Computed values

Calculations on orthorhombic tungstia (Cmcm) with r²SCAN + spin-orbit coupling yield a spin-orbit-induced spin splitting in the valence band of 0.00 meV, a valence-band linear Rashba/Dresselhaus spin-splitting coefficient of 0.00 eV Å, an energy separation of the spin-split conduction bands of 0.00 meV and a conduction band spin splitting parameter αc of 0.00 eV Å.

Calculations on BaH2SiP4O14 (P-1) with r²SCAN + spin-orbit coupling yield a spin-orbit-induced spin splitting in the valence band of 0.00 meV, a valence-band linear Rashba/Dresselhaus spin-splitting coefficient of 0.00 eV Å, an energy separation of the spin-split conduction bands of 0.00 meV and a conduction band spin splitting parameter αc of 0.00 eV Å.

With r²SCAN + spin-orbit coupling, we obtain for KNa3Au2P2 (Pm) a spin-orbit-induced spin splitting in the valence band of 0.00 meV, an energy separation of the spin-split conduction bands of 17 meV and a conduction band spin splitting parameter αc of 0.77 eV Å.

With r²SCAN + spin-orbit coupling, we obtain for cubic potassium mercury selenide (K2HgSe) (Fm-3m) a spin-orbit-induced spin splitting in the valence band of 0.00 meV, a valence-band linear Rashba/Dresselhaus spin-splitting coefficient of 0.00 eV Å, an energy separation of the spin-split conduction bands of 0.00 meV and a conduction band spin splitting parameter αc of 0.00 eV Å.

Calculations on monoclinic C20H28Na2O26Zn (C2/m) with r²SCAN + spin-orbit coupling yield a spin-orbit-induced spin splitting in the valence band of 0.00 meV, a valence-band linear Rashba/Dresselhaus spin-splitting coefficient of 0.00 eV Å, an energy separation of the spin-split conduction bands of 0.00 meV and a conduction band spin splitting parameter αc of 0.00 eV Å.

With r²SCAN + spin-orbit coupling, we obtain for orthorhombic Ga1 Na1 O1 S1 (Pmc2_1) a spin-orbit-induced spin splitting in the valence band of 0.00 meV and an energy separation of the spin-split conduction bands of 0.00 meV.

With r²SCAN + spin-orbit coupling, we obtain for Lu2Te5O13 (P-1) a spin-orbit-induced spin splitting in the valence band of 0.00 meV, a valence-band linear Rashba/Dresselhaus spin-splitting coefficient of 0.00 eV Å, an energy separation of the spin-split conduction bands of 0.00 meV and a conduction band spin splitting parameter αc of 0.00 eV Å.

Calculations on monoclinic potassium sodium scandium chloride (K2NaScCl6) (P2_1/c) with r²SCAN + spin-orbit coupling yield a spin-orbit-induced spin splitting in the valence band of 0.00 meV, a valence-band linear Rashba/Dresselhaus spin-splitting coefficient of 0.00 eV Å, an energy separation of the spin-split conduction bands of 0.00 meV and a conduction band spin splitting parameter αc of 0.00 eV Å.

With r²SCAN + spin-orbit coupling, we obtain for monoclinic C6H14ClNO (P2_1) a spin-orbit-induced spin splitting in the valence band of 0.00 meV and an energy separation of the spin-split conduction bands of 0.00 meV.

Calculations on orthorhombic thallous selenate (P2_12_12_1) with r²SCAN + spin-orbit coupling yield a spin-orbit-induced spin splitting in the valence band of 1 meV and an energy separation of the spin-split conduction bands of 20 meV.

Calculations on Fr3LuF6 (I4/m) with r²SCAN + spin-orbit coupling yield a spin-orbit-induced spin splitting in the valence band of 0.00 meV, a valence-band linear Rashba/Dresselhaus spin-splitting coefficient of 0.00 eV Å, an energy separation of the spin-split conduction bands of 0.00 meV and a conduction band spin splitting parameter αc of 0.00 eV Å.

With r²SCAN + spin-orbit coupling, we obtain for triclinic Na4 S5 Si2 (P-1) a spin-orbit-induced spin splitting in the valence band of 0.00 meV, a valence-band linear Rashba/Dresselhaus spin-splitting coefficient of 0.00 eV Å, an energy separation of the spin-split conduction bands of 0.00 meV and a conduction band spin splitting parameter αc of 0.00 eV Å.

Calculations on ScMgRhSn (F-43m) with r²SCAN + spin-orbit coupling yield a spin-orbit-induced spin splitting in the valence band of 3 meV and an energy separation of the spin-split conduction bands of 2 meV.

With r²SCAN + spin-orbit coupling, we obtain for triclinic C24H46Cl2P2Pd (P-1) a spin-orbit-induced spin splitting in the valence band of 0.00 meV, a valence-band linear Rashba/Dresselhaus spin-splitting coefficient of 0.00 eV Å, an energy separation of the spin-split conduction bands of 0.00 meV and a conduction band spin splitting parameter αc of 0.00 eV Å.

With r²SCAN + spin-orbit coupling, we obtain for triclinic C10H4Fe2O7S (P-1) a spin-orbit-induced spin splitting in the valence band of 0.00 meV, a valence-band linear Rashba/Dresselhaus spin-splitting coefficient of 0.00 eV Å, an energy separation of the spin-split conduction bands of 0.00 meV and a conduction band spin splitting parameter αc of 0.00 eV Å.

Calculations on rhombohedral barium scandium oxide (Ba3Sc4O9) (R-3) with r²SCAN + spin-orbit coupling yield a spin-orbit-induced spin splitting in the valence band of 0.00 meV, a valence-band linear Rashba/Dresselhaus spin-splitting coefficient of 0.00 eV Å, an energy separation of the spin-split conduction bands of 0.00 meV and a conduction band spin splitting parameter αc of 0.00 eV Å.

With r²SCAN + spin-orbit coupling, we obtain for K2PbGeO4 (Pmn21) a spin-orbit-induced spin splitting in the valence band of 3 meV and an energy separation of the spin-split conduction bands of 200 meV.

With r²SCAN + spin-orbit coupling, we obtain for trigonal Ba1 O6 Pt1 Se1 (P312) a spin-orbit-induced spin splitting in the valence band of 250 meV and an energy separation of the spin-split conduction bands of 220 meV.

With r²SCAN + spin-orbit coupling, we obtain for triclinic B1 O1 S1 (P1) a spin-orbit-induced spin splitting in the valence band of 0.00 meV and an energy separation of the spin-split conduction bands of 1 meV.

Calculations on SrZrGe2O7 (C2) with r²SCAN + spin-orbit coupling yield a spin-orbit-induced spin splitting in the valence band of 0.00 meV and an energy separation of the spin-split conduction bands of 0.00 meV.

Calculations on monoclinic Ca1 H1 P1 (P2_1/m) with r²SCAN + spin-orbit coupling yield a spin-orbit-induced spin splitting in the valence band of 0.00 meV, a valence-band linear Rashba/Dresselhaus spin-splitting coefficient of 0.00 eV Å, an energy separation of the spin-split conduction bands of 0.00 meV and a conduction band spin splitting parameter αc of 0.00 eV Å.

Calculations on TlAsS2 (P21/c) with r²SCAN + spin-orbit coupling yield a spin-orbit-induced spin splitting in the valence band of 0.00 meV, a valence-band linear Rashba/Dresselhaus spin-splitting coefficient of 0.00 eV Å, an energy separation of the spin-split conduction bands of 0.00 meV and a conduction band spin splitting parameter αc of 0.00 eV Å.

Calculations on monoclinic La1 P1 S4 (P2_1/m) with r²SCAN + spin-orbit coupling yield a spin-orbit-induced spin splitting in the valence band of 0.00 meV, a valence-band linear Rashba/Dresselhaus spin-splitting coefficient of 0.00 eV Å, an energy separation of the spin-split conduction bands of 0.00 meV and a conduction band spin splitting parameter αc of 0.00 eV Å.

With r²SCAN + spin-orbit coupling, we obtain for orthorhombic Cl1 Nb3 O7 (Pnma) a spin-orbit-induced spin splitting in the valence band of 0.00 meV, a valence-band linear Rashba/Dresselhaus spin-splitting coefficient of 0.00 eV Å, an energy separation of the spin-split conduction bands of 0.00 meV and a conduction band spin splitting parameter αc of 0.00 eV Å.

With r²SCAN + spin-orbit coupling, we obtain for triclinic C2H7O2N3 (P-1) a spin-orbit-induced spin splitting in the valence band of 0.00 meV, a valence-band linear Rashba/Dresselhaus spin-splitting coefficient of 0.00 eV Å, an energy separation of the spin-split conduction bands of 0.00 meV and a conduction band spin splitting parameter αc of 0.00 eV Å.

With r²SCAN + spin-orbit coupling, we obtain for rhombohedral Al2 Ca3 O18 Se6 (R-3c) a spin-orbit-induced spin splitting in the valence band of 0.00 meV, a valence-band linear Rashba/Dresselhaus spin-splitting coefficient of 0.00 eV Å, an energy separation of the spin-split conduction bands of 0.00 meV and a conduction band spin splitting parameter αc of 0.00 eV Å.

Calculations on C14H19ClO (P21/m) with r²SCAN + spin-orbit coupling yield a spin-orbit-induced spin splitting in the valence band of 0.00 meV, a valence-band linear Rashba/Dresselhaus spin-splitting coefficient of 0.00 eV Å, an energy separation of the spin-split conduction bands of 0.00 meV and a conduction band spin splitting parameter αc of 0.00 eV Å.

With r²SCAN + spin-orbit coupling, we obtain for RaSe3 (P-421m) a spin-orbit-induced spin splitting in the valence band of 0.00 meV and an energy separation of the spin-split conduction bands of 1 meV.

With r²SCAN + spin-orbit coupling, we obtain for monoclinic C7H13BCl3NTi (P2_1) a spin-orbit-induced spin splitting in the valence band of 1 meV and an energy separation of the spin-split conduction bands of 2 meV.

With r²SCAN + spin-orbit coupling, we obtain for NaCaVO4 (Cmcm) a spin-orbit-induced spin splitting in the valence band of 0.00 meV, a valence-band linear Rashba/Dresselhaus spin-splitting coefficient of 0.00 eV Å, an energy separation of the spin-split conduction bands of 0.00 meV and a conduction band spin splitting parameter αc of 0.00 eV Å.

Calculations on triclinic TlC3H2Se (P-1) with r²SCAN + spin-orbit coupling yield a spin-orbit-induced spin splitting in the valence band of 0.00 meV, a valence-band linear Rashba/Dresselhaus spin-splitting coefficient of 0.00 eV Å, an energy separation of the spin-split conduction bands of 0.00 meV and a conduction band spin splitting parameter αc of 0.00 eV Å.

Calculations on NaUVO6 (P21/c) with r²SCAN + spin-orbit coupling yield a spin-orbit-induced spin splitting in the valence band of 0.00 meV, a valence-band linear Rashba/Dresselhaus spin-splitting coefficient of 0.00 eV Å, an energy separation of the spin-split conduction bands of 0.00 meV and a conduction band spin splitting parameter αc of 0.00 eV Å.